| Formula | Theory | Result |
|---|---|---|
| Ru (112̄2) grain boundary with substitutional S at the tight site | PET-MAD (a learned potential) | segregation energy per defect 0.158 eV; boundary energy 0.642 J/m²; excess volume 0.737 Å |
| (100) twist grain boundary (Σ = 5) in copper with a monovacancy on the large-volume site | r²SCAN (our DFT code, on a learned potential's structure, coarse mesh) | segregation energy per defect -0.739 eV; boundary energy 1.11 J/m² |
| Σ27(115) copper grain boundary with sulfur replacing the host atom at the spacious site | r²SCAN | segregation energy per defect -0.386 eV; boundary energy 0.433 J/m²; excess volume 1.26 Å; specific resistance 0.6455 fΩ m² |
| (202̄1) ruthenium grain boundary decorated with O interstitials in voids 1 and 2 and a substitutional O atom on the compressed lattice site | PET-MAD (a learned potential) | segregation energy per defect -1.60 eV; boundary energy -2.38 J/m²; excess volume 0.999 Å |
| a Σ3(112) grain boundary in Mo with S for its roomy atom, in a 2-fold cell | PET-MAD (a learned potential) | segregation energy per defect -0.856 eV; boundary energy 0.0224 J/m²; excess volume 0.541 Å |
| Σ = 3 (111) boundary in molybdenum with oxygen occupying interstice 2 (2-fold cell) | LDA (VASP, on a learned potential's structure) | segregation energy per defect -2.46 eV; boundary energy 0.865 J/m² |
| a Σ11(332) grain boundary in Mo with C in hole 1 | LDA (Quantum ESPRESSO, on a learned potential's structure) | segregation energy per defect -2.20 eV; boundary energy 0.36 J/m² |
| (101̄1) ruthenium grain boundary doped with C interstitially in void 3 and substitutionally on the tightly packed Ru site | LDA (VASP, on a learned potential's structure) | segregation energy per defect -0.849 eV; boundary energy -1.45 J/m² |
| (10-11) grain boundary in Ru with C in hole 1 and O in hole 3, in a 2-fold cell | PET-MAD (a learned potential) | segregation energy per defect -0.0719 eV; boundary energy 0.311 J/m²; excess volume 0.673 Å |
| C-doped Cu Σ5(310) GB (interstitial site 1 + loose-site substitution) | PET-MAD (a learned potential) | segregation energy per defect -0.811 eV; boundary energy -0.341 J/m²; excess volume 1.05 Å |
| a Σ13(134) grain boundary in Ir with Cl for its roomy atom | r²SCAN | segregation energy per defect -2.78 eV; boundary energy 0.668 J/m²; excess volume 0.893 Å; specific resistance 0.8335 fΩ m² |
| second variant of the Σ13(320) tungsten grain boundary with boron occupying interstitial position 1 | PET-MAD (a learned potential) | segregation energy per defect -3.94 eV; excess volume 0.369 Å |
| 10-fold supercell of a Σ = 3 (111) boundary in copper (form II) with oxygen occupying interstice 1 | PET-MAD (a learned potential) | segregation energy per defect -0.258 eV; boundary energy 0.0173 J/m²; excess volume 0.120 Å |
| a Σ13(320) grain boundary in Mo, second form, with C in hole 1 and C in hole 2 and H in hole 3 | LDA (Quantum ESPRESSO, on a learned potential's structure) | segregation energy per defect -1.73 eV; boundary energy -0.243 J/m² |
| tungsten Σ5(310) boundary with an interstitial hydrogen impurity at site #1 | r²SCAN | segregation energy per defect -1.06 eV; excess volume 0.372 Å; specific resistance 1.172 fΩ m² |